Computed values

With rev-vdW-DF2, we obtain for Li2CdSiSe4 (space group I-4) a ΔH$_{f}$ of -0.81 eV per atom.

Calculations on tetragonal ordered Mg$_{0.25}$Cd$_{0.5}$Hg$_{0.25}$S (space group No. 121) ((001) biaxial strain, ε = -1%) with mBEEF yield a strain energy of 1.064 meV/atom and an average in-plane stress (σ$_{xx}$ + σ$_{yy}$)/2 (tensile > 0) of -0.566 GPa.

With HSE, we obtain for orthorhombic C3 Ca3 Se1 (space group No. 65) (+1.5% [010] uniaxial strain) a d$_{max}$ from Se to its first coordination shell of 3.003 Å and a mean strain normal to the load axis of -0.180 %.

With r²SCAN, we obtain for monoclinic Ga2 Pb1 Te4 (space group No. 12) a V/N of 35.0 Å³/atom.